Simulation summary

EAM (force field) gives Ni4AgCu (No. 38) a frequency of the lowest Γ-point optical mode (negative values denote imaginary frequencies) of 97.31 cm^-1. r²SCAN+SOC gives Sc5Ag4Al (No. 123) ((100) in-plane biaxial strain of +1.5%) a DOS within ~0.2 eV of EF of 0.649 states/eV per atom. rSCAN predicts that RbCuScF6 (No. 149) (in the RbCuAlF6 lattice) (remark: doubtful: the average over energy may be far from the value at the Fermi level itself, and can even change the other way) has a DOS within ~0.2 eV of EF of 0.616 states/eV per atom. GFN1-xTB (tight binding) predicts that 15R-SiC (R3m) (+0.8% uniaxial strain along [1-100]) has a hole eff. mass (directional harmonic avg.) of 1.094 m_e, a strain energy of 0.788 meV per atom and a tension-positive uniaxial stress of 2.795 GPa. In experiments on unstrained SiC (alpha, wurtzite, P63mc), the hole mass is 1 m_e (300 K).